According to r²SCAN+rVV10, an O atom (bonded to O, and to Co of the surface; one of 2 alike) of intact adsorbed O3 on bare Co(0001) surface (coverage = 1.19/nm2) (remark: at best metastable, as a reacted form is lower) has an interatomic distance between bonded O atoms of 1.39 angstrom, an adsorbate–surface O–Co bond length of 1.82 angstrom and a height above the topmost non-hydrogen atom of the adsorbate-free surface of 2.0 angstrom.